Computed values

Q: What does rev-vdW-DF2 give for CrS2 in P-3m1 (+0.8% biaxial strain in the (0001) plane)?
A: The perpendicular strain ε⊥ along the (0001) normal is -0.694 %.

Q: What does DFT (r2SCAN) give for TlMgCa6 in R-3m (-1.5% biaxial strain in the (0001) plane)?
A: The perpendicular strain ε⊥ along the (0001) normal is 0.434 %.

Q: What does PBE+D3(BJ) give for Bi2SbTe3 in P3m1 (+1% biaxial strain in the (0001) plane)?
A: The perpendicular strain ε⊥ along the (0001) normal is -1.093 %.

Task: estimate the DFT-PBE result for AgLi4F5 in R-3m (+2% biaxial strain in the (0001) plane).
Answer: perpendicular strain ε⊥ along the (0001) normal -0.973 %

Q: What does DFT (LDA) give for ScN (scandium mononitride) in P6_3/mmc (-0.75% biaxial strain in the (0001) plane)?
A: The perpendicular strain ε⊥ along the (0001) normal is 0.345 %.

Task: estimate the DFT-PBEsol result for AlIn2SbAs2 in P3m1 (-0.8% biaxial strain in the (0001) plane).
Answer: perpendicular strain ε⊥ along the (0001) normal 0.487 %

Task: estimate the DFT-PBE result for Al2Hf5C3 in R-3m (+0.5% biaxial strain in the (0001) plane).
Answer: perpendicular strain ε⊥ along the (0001) normal -0.263 %

Task: estimate the PBE+D3(BJ) result for AlB5N6 in P-62m (+3% biaxial strain in the (0001) plane).
Answer: perpendicular strain ε⊥ along the (0001) normal -0.060 %

Q: What does DFT-PBE give for ZnHgCdS3 in P3m1 (-1% biaxial strain in the (0001) plane)?
A: The perpendicular strain ε⊥ along the (0001) normal is 0.752 %.

Q: What does PBE+D3(BJ) give for Ga3InTeSe3 in P3m1 (-0.75% biaxial strain in the (0001) plane)?
A: The perpendicular strain ε⊥ along the (0001) normal is 0.425 %.

Q: What does PBE+D3(BJ) give for In3GaSe2S2 in P3m1 (-1.5% biaxial strain in the (0001) plane)?
A: The perpendicular strain ε⊥ along the (0001) normal is 0.921 %.

Q: What does DFT-PBE give for SnGe2 in P-6m2 (+1% biaxial strain in the (0001) plane)?
A: The perpendicular strain ε⊥ along the (0001) normal is -0.367 %.

Q: What does DFT-PBEsol give for Rh3Pb2S2 in R-3m (+2% biaxial strain in the (0001) plane)?
A: The perpendicular strain ε⊥ along the (0001) normal is -1.508 %.

Task: estimate the DFT-PBEsol result for LiGaS2 (lithium gallium sulfide) in P-3m1 (+1.5% biaxial strain in the (0001) plane).
Answer: perpendicular strain ε⊥ along the (0001) normal -0.601 %

Task: estimate the DFT-PBEsol result for PdCaF6 in R-3 (-3% biaxial strain in the (0001) plane).
Answer: perpendicular strain ε⊥ along the (0001) normal 2.335 %

Q: What does DFT-PBEsol give for Hf2Ba2P3Cl3 in P-6m2 (-4.5% biaxial strain in the (0001) plane)?
A: The perpendicular strain ε⊥ along the (0001) normal is 2.190 %.